Simulation summary

With r²SCAN ΔSCF on r²SCAN+rVV10 geometries, we obtain for a surface Ti atom (bonded to 5 N, and to C of the adsorbate; level with the adsorbate-free surface's top heavy atom) beside intact adsorbed CO on bare TiN(100) (coverage 0.86 per nm²) (remark: its lab check passed, but had no case like this) a Ti 2p3/2 relative binding energy (substrate line set to zero) of -0.15 eV, an initial-state part of BE(Ti 2p3/2) − BE(substrate Ti 2p3/2) of -0.17 eV and a final-state term of ΔEB(Ti 2p3/2) relative to the substrate peak of 0.02 eV.

Calculations on a surface Ti atom (bonded to 8 Si, and to F of the adsorbate; 0.2 Å above the adsorbate-free surface's top heavy atom) beside reacted octafluorocyclobutane (split into F (on Ti), C4F5 (on Ti) and 2 × F (on Si and Ti)) on bare C54-TiSi2(001) (coverage 0.64 per nm²) with PBEsol ΔSCF on r²SCAN+rVV10 geometries (remark: its lab check passed, but had no case like this; the thin slab distorts; the surface is metastable, as it has a lower form; other products may be lower) yield a Ti 2p3/2 relative binding energy (substrate line set to zero) of 1.01 eV.

Calculations on a Ti atom (in C9H21O3Ti; bonded to 3 O, and to 2 O of the surface) of the adsorbed product of the step O-H* + Ti(OiPr)4 → O-Ti(OiPr)3* + iPrOH on hydroxylated anatase TiO2(001) slab with 4.7 terminally bound OH per nm² of surface (surface coverage 0.78 nm⁻²) with PBEsol ΔSCF on r²SCAN+rVV10 geometries (remark: its lab check passed, but had no case like this; the real surface's full reconstruction is left out; the product may have lower forms; less sure for a transition metal in a compound) yield a Ti 2p3/2 relative binding energy (substrate line set to zero) of -0.88 eV.